Computed values

K2NaYAl2V8Si14O46 (P1) by r²SCAN+U+rVV10 -> D_calc 2.23 g/cc, energy relative to competing phases 81 meV per atom
Fe2CuAuP2 (Cm) by r²SCAN+rVV10 -> D_calc 9.44 g/cc, energy relative to competing phases 132 meV per atom, crystal binding energy relative to isolated atoms 4.35 eV/atom, D(E_F) 0.30 per eV per atom
CuFeSc2O5 (P-6m2) by r²SCAN+U -> D_calc 4.44 g/cc, energy relative to competing phases 24 meV per atom
AcNiSb (F-43m) by r2SCAN -> D_calc 8.56 g/cc, energy relative to competing phases 237 meV per atom, crystal binding energy relative to isolated atoms 4.35 eV/atom
SbO2 (antimony tetroxide) (C2) by r2SCAN -> D_calc 5.54 g/cc, energy relative to competing phases 171 meV per atom, crystal binding energy relative to isolated atoms 4.07 eV/atom; vs lab value: SbO2 (cervantite, Pna21): density = 6.64 g/cm³; SbO2 (phase not stated): cohesive energy = 4.1853 eV per atom (0 K)
La2WO5(O2) (Pnma) by r²SCAN+rVV10 -> D_calc 7.39 g/cc, crystal binding energy relative to isolated atoms 6.51 eV/atom
CoSc2VN4 (P-1) by r2SCAN -> D_calc 4.81 g/cc, energy relative to competing phases 74 meV per atom, crystal binding energy relative to isolated atoms 5.93 eV/atom, D(E_F) 0.21 per eV per atom
Ca2Fe3RhAs4 (P42/mcm) by r2SCAN -> D_calc 5.90 g/cc, energy relative to competing phases 79 meV per atom, crystal binding energy relative to isolated atoms 4.12 eV/atom, D(E_F) 0.44 per eV per atom
La2In3N5 (R-3m) by r2SCAN -> D_calc 7.75 g/cc, energy relative to competing phases 147 meV per atom, crystal binding energy relative to isolated atoms 4.43 eV/atom
HfAlC (P1) by r2SCAN -> D_calc 8.63 g/cc, energy relative to competing phases 36 meV per atom, crystal binding energy relative to isolated atoms 6.56 eV/atom, D(E_F) 0.12 per eV per atom
Cu2HfO4 (P21) by r2SCAN -> D_calc 8.10 g/cc, energy relative to competing phases 46 meV per atom, crystal binding energy relative to isolated atoms 5.67 eV/atom
La2Cu2O5 (P42/m) by r²SCAN+U -> D_calc 6.57 g/cc, energy relative to competing phases 24 meV per atom
WN2 (tungsten dinitride) (P63/mmc) by r2SCAN -> D_calc 12.33 g/cc, energy relative to competing phases 107 meV per atom, crystal binding energy relative to isolated atoms 6.21 eV/atom; vs lab value: WN2 (phase not stated): density = 7.7 g/cm³ (298 K)
PdRu2O4 (Pmn21) by r2SCAN -> D_calc 7.83 g/cc, energy relative to competing phases 52 meV per atom, crystal binding energy relative to isolated atoms 4.98 eV/atom, D(E_F) 0.51 per eV per atom
ZrSe3 (zirconium triselenide) (P21/m) by r²SCAN+rVV10 -> D_calc 5.66 g/cc, crystal binding energy relative to isolated atoms 4.76 eV/atom
PtSi2O6 (P-1) by r2SCAN -> D_calc 4.70 g/cc, energy relative to competing phases 39 meV per atom, crystal binding energy relative to isolated atoms 5.75 eV/atom
GdZn3O4 (P21/m) by r2SCAN -> D_calc 6.53 g/cc, energy relative to competing phases 78 meV per atom, crystal binding energy relative to isolated atoms 4.58 eV/atom, D(E_F) 0.02 per eV per atom
AgCrVO4 (P21/m) by r²SCAN+U -> D_calc 5.87 g/cc, energy relative to competing phases 60 meV per atom, D(E_F) 0.06 per eV per atom
La4NiTi2N7 (I4mm) by r2SCAN -> D_calc 6.22 g/cc, energy relative to competing phases 44 meV per atom, crystal binding energy relative to isolated atoms 6.01 eV/atom
Ag4PtSe3 (P-3) by r²SCAN+rVV10 -> D_calc 9.03 g/cc, energy relative to competing phases 39 meV per atom, crystal binding energy relative to isolated atoms 3.54 eV/atom, D(E_F) 0.13 per eV per atom
MnGa2Al (P-1) by r2SCAN -> D_calc 6.12 g/cc, energy relative to competing phases 102 meV per atom, crystal binding energy relative to isolated atoms 3.21 eV/atom, D(E_F) 0.32 per eV per atom
MoCu6 (P6/mcc) by r2SCAN -> D_calc 9.18 g/cc, energy relative to competing phases 172 meV per atom, crystal binding energy relative to isolated atoms 3.97 eV/atom, D(E_F) 0.55 per eV per atom
Au5BO4 (P2/c), nonmagnetic calculation by r2SCAN -> D_calc 12.53 g/cc, crystal binding energy relative to isolated atoms 4.10 eV/atom, D(E_F) 0.25 per eV per atom
ordered BiSb1.5P1.5 (C2/m) by r²SCAN+rVV10 -> D_calc 6.29 g/cc, energy relative to competing phases 82 meV per atom, crystal binding energy relative to isolated atoms 2.94 eV/atom, D(E_F) 0.02 per eV per atom